{"formula": "monoclinic Hg3 S1 Se1 Te2 Zn1", "sg": "#8", "xc": "MS2", "remark": "doubtful: it includes the strain energy of another functional's geometry", "energy of mixing from Hg4SSeTe2 and Zn4SSeTe2 in the I-42m structure [meV/atom]": 1.697}